Calculated properties

Within r2SCAN, HgTe (space group P3221) (+2% biaxial strain in the (11-20) plane) is found to have an energy relative to the unstrained structure of 2.605 meV per atom and a mean in-plane stress (negative in compression) of 0.590 GPa.